DFT results

dimerized Si(100) (2×1) carrying 6.8 Br atoms/nm² on former H sites of an adlayer of one H per dimer atom, recoil ejection of Br from the surface, T = 0 K, cell area A = 1.18 nm², E_recoil = 4.862 eV, outward and ⊥ surface, outermost Br bound to 1 surface Si, single trajectory / r2SCAN molecular dynamics / maximum force opposing ejection of the Br atom 2.36 eV/Å / displacement of Br along the outward surface normal at the maximum restoring force 0.71 Å / polar ejection angle θ as the Br clears the surface 18 ° / in-plane kinetic energy of Br on leaving the surface 0.05 eV / lattice kinetic energy as the departing Br atom clears the slab 0.67 eV / displacement of the most displaced slab atom as the bromine atom clears the surface 0.34 Å